DFT results

H-terminated Si(111) (one H per surface Si atom), etch step (*Si)GeBr3 + HF(g) + H2O(g) → *SiH + GeBr3F(g) + H2O(g) (HF breaking the last Ge-Si back bond, with H2O as the proton's relay), cell area 1.15 nm² by HSE06-D3(BJ)//r2SCAN+rVV10 (remark: r2SCAN+rVV10 missed its lab check on barriers) → Ea (from the adsorbed state) 3.05 eV, saddle-point energy relative to the separated-reactant asymptote 2.26 eV, reverse activation energy relative to the adsorbed products 2.20 eV
CC(O)O adsorbed on the Mo(321) surface by rev-vdW-DF2 (remark: this method missed its lab check) → ΔEf (vs. CH4(g), H2O(g), H2(g)) 0.85 eV
amorphous phase of InGaZnO4 (270 K/ps quench), O atom (neighbours Ga at 1.89 Å (which has 3 O), Zn at 2.03 Å (4 O), Ga at 2.10 Å (5 O), In at 2.28 Å (6 O); 2.68 Å from the defect) at an O vacancy (charge +1; the missing O was bonded to 1 In, 1 Ga and 2 Zn; nearest metals Ga at 1.7 Å, In at 2.4 Å, Zn at 2.4 Å, Zn at 2.9 Å and Zn at 3.4 Å) by DFT (r2SCAN) (remark: not checked against measurements; a learned potential made the glass; the structure isn't a minimum in HSE06; this form is never the stable one in HSE06) → contact hyperfine parameter for O-17 -44.2 MHz, smallest-magnitude ¹⁷O A-tensor principal component -34.6 MHz, intermediate-magnitude principal component of the oxygen-17 hyperfine interaction -34.9 MHz, ¹⁷O hyperfine coupling Azz (largest-magnitude principal value) -63.2 MHz
cubic Ir (iridium) [Fm-3m], intrinsic stacking fault on (111), short repeat cell by DFT (r2SCAN) (remark: this method missed its lab check on alloys) → fault energy per unit area 456 mJ/m²
hydroxyl-covered α-Al2O3(0001) surface bearing 15.3 bridging OH groups nm⁻², reaction O-SiMe2(NMe2)* + H2O → O-SiMe2(OH)* + HNMe2 (co-reactant's ligand exchange; following O-H* + SiMe2(NMe2)2 → O-SiMe2(NMe2)* + HNMe2; the grafted Si is bonded to one O of the surface), 1.37 nm² supercell by transition-state theory on rev-vdW-DF2//r2SCAN+rVV10 (remark: r2SCAN+rVV10 missed its lab check on barriers) → log10 of the rate in s⁻¹ per unoccupied site for gas-phase reactant at 1 Torr crossing the barrier at 100 °C -12.7, log10 of the rate in s⁻¹ per unoccupied site for gas-phase reactant at 1 Torr crossing the barrier at 200 °C -9.7, log10 of the rate in s⁻¹ per unoccupied site for gas-phase reactant at 1 Torr crossing the barrier at 300 °C -7.8, log10 of the rate in s⁻¹ per unoccupied site for gas-phase reactant at 1 Torr crossing the barrier at 400 °C -6.4, log10 of the rate constant in s⁻¹ from the adsorbed state at 100 °C -10.1, log10 of the rate constant in s⁻¹ from the adsorbed state at 200 °C -5.5
reaction [CH3][N]1[Si]2[N]([CH3])[C]12[CH3]* → cyclo[C(CH3)(NCH3)N(CH3)Si]* on Ru(10-11) by harmonic transition-state theory on rev-vdW-DF2 (remark: this method missed its lab check on barriers; a pose with a barely broken bond is lower; further bonds break past the saddle) → lg(k_rev/s⁻¹) at 300 °C 9.3
bare W(110) surface, full inhibitor layer of trimethoxy(propyl)silane (bound by Si(nPr)(OMe)3 → SiC5H13O2* + CH2O* + ½ H2), in-plane cell area 1.48 nm², areal density of 2.0 molecules/nm² by optB88-vdW//r2SCAN+rVV10 (remark: r2SCAN+rVV10 missed its lab check on layers' densities and losses; its electronic state is in doubt) → mean energy of reaction per molecule -1.98 eV, reaction energy for returning the most weakly bound molecule to the layer -1.76 eV
unsupported (010) nanosheet comprising 12 cationic layers of orthorhombic Pca21-Hf0.5Zr0.5O2, polar axis along c, alternating Hf and Zr planes, clean surfaces by r2SCAN+rVV10 (remark: not checked against measurements) → average surface M–O_2c bond length 1.98 Å, mean Bader charge of 2-coordinate oxygen at the surface -1.23 e, average surface M–O_4c bond length 2.22 Å, mean Bader charge of 4-coordinate oxygen at the surface -1.37 e